First-principles data

SiH4 adsorbed on I-precovered (5.9 nm⁻²) Si-terminated Mo3Si(110) (in-plane cell area 1.35 nm²) was studied in rev-vdW-DF2 (remark: this method missed its lab check on clean surfaces), where its E_ads (negative if bound) equals -0.16 eV.